[RPBE//rev-vdW-DF2] elementary step CH3C(C)CHC(CH3)CHO* + O* → CH3C(C)CC(CH3)CHO* + OH* on Ru(10-11): activation energy relative to the separately adsorbed reactants = 1.74 eV
[r2SCAN+rVV10] organosilicate glass (SiCOH) with two methyl groups to three Si (modelled as Si27C18O45H54), one CO2 molecule, at one cell's lowest site, centred 2.65 Å from the nearest atom of the undisturbed glass, closest contact O to H 2.66 Å (remark: not checked against measurements; the glass is a bond-switching model): gas insertion energy E_ins (w.r.t. the free gas, negative for binding) = -0.45 eV, ZPE correction to the solution energy = 0.03 eV
[r²SCAN] amorphous InGaZnO4 cooled from the melt at 270 K/ps, Ga atom (bonded to 4 O at 1.79 to 1.86 Å), defect-free, melt-quenched sample 1 (remark: such values missed their lab check; a learned potential made the glass): quadrupole interaction constant C_Q of the ⁷¹Ga nucleus = 18.2 MHz, EFG asymmetry parameter η = 0.59
[rev-vdW-DF2//r2SCAN+rVV10] Si(100)-(2×1) with two H per dimer, one on each dimer atom, reaction Si-H* + Hf(MeCp)2Me(OMe) → Si-Hf(MeCp)2(OMe)* + CH4 (Hf(MeCp)2Me(OMe) = methoxo(methyl)bis(methylcyclopentadienyl)hafnium), surface cell area 1.18 nm² (remark: r2SCAN+rVV10 missed its lab check on barriers): ETS − EIS, with the adsorbed state as initial state (IS) = 1.30 eV, TS energy relative to separated reactants = 0.65 eV
[B3LYP-D4/C-PCM] TS2 for cleavage of the Y–O bond of the Y2O3 model cluster Y(OH)2(H2O)-OY(OH)2(H2O) by HF in water, 3 further explicit waters, etchant at 1 mol/L, a path on which the metal first binds the new group; at this point: Y-O breaks: Y–O distance to the leaving group = 3.126 Å, imaginary frequency magnitude = 96 cm-1
[r2SCAN on r2SCAN+rVV10 geometries] glassy SiO2, one CO molecule, passing through one cell's bottleneck ring (8 Si, 8 O), centered 2.08 Å from the nearest glass atom before insertion, nearest contact O···O = 2.57 Å (remark: not checked against measurements; a learned potential made the glass): energy barrier for permeation from the gas phase to the highest saddle point on the most favourable path through the glass = 1.08 eV, migration barrier from the lowest-energy site to the highest saddle point on the most favorable path through the glass = 1.22 eV
[HSE06] GaN, pair made of a P atom occupying a N lattice site and a F interstitial, global-minimum configuration found for each charge state (remark: not checked against measurements): (+1/-1) charge transition level above the VBM at -1.5% hydrostatic volume change = 1.505 eV, (+1/-1) charge transition level above the VBM at +1.5% hydrostatic volume change = 1.494 eV, thermodynamic transition level ε(+1/-1) relative to the valence band maximum under -2% biaxial strain in the (001) plane = 1.487 eV, thermodynamic transition level ε(+1/-1) relative to the valence band maximum under +2% biaxial strain in the (001) plane = 1.370 eV, (+1/-1) charge transition level above the VBM at -1% strain under uniaxial stress along [100], most favorable defect orientation = 1.461 eV, (+1/-1) charge transition level above the VBM at +1% strain under uniaxial stress along [100], most favorable defect orientation = 1.477 eV
[r2SCAN+rVV10//rev-vdW-DF2] dissociation of adsorbed CH3O into adsorbed HCHO and H on Rh(211) (remark: not checked against measurements; the slab's lower magnetic state isn't used): reaction energy at infinite separation of the adsorbed species = -0.11 eV
[BEEF-vdW on rescaled rev-vdW-DF2 geometries] atomic B on the Al-terminated Al3Ta(110) surface, 1.4 B atoms/nm², most stable site (remark: the same calculation in rev-vdW-DF2 missed its lab check on pure metals): Ead of B with μ_B = E(BH3) − (3/2) E(H2) (gas-phase molecules, negative if exothermic) = 0.76 eV
[r²SCAN] amorphous In2O3, In atom (bonded to 4 O; 2.96 Å from the defect) at an O vacancy (charge +2; the missing O was bonded to 4 In; nearest metals In at 2.1 Å, In at 2.2 Å, In at 2.9 Å, In at 3.0 Å and In at 3.9 Å) (remark: not checked against measurements; a learned potential made the glass; without the cell's charged background, about 0.2 eV higher per unit of positive charge; with the core hole its sign may differ): initial-state In 1s core-level binding energy shift relative to the In average in the defect-free film = 0.44 eV, In 1s BE shift (initial state only, same atom, defective minus pristine) = 0.08 eV
[r2SCAN-D4//ωB97X-D3(BJ)] gaseous CFCl2Br, name: bromodichlorofluoromethane (remark: not checked against measurements): adiabatic ionisation potential (AIP) for forming the cation as weakly bound fragments = 10.37 eV, electron affinity (adiabatic) = 1.50 eV, anion VDE = 2.84 eV
[HSE06] rutile SnO2 [P42/mnm], Si on Sn's site, charge +1, spin 1/2, about C2v symmetry, nucleus: Sn with 6 O at 2.06 to 2.09 Å, 4.87 Å from the atom with the most spin, mean of 4 alike (remark: the isotropic part lacks core polarization): ¹¹⁹Sn isotropic hyperfine parameter = 10.2 MHz, anisotropic ¹¹⁹Sn hyperfine coupling constant b (A∥ = a + 2b) = -0.57 MHz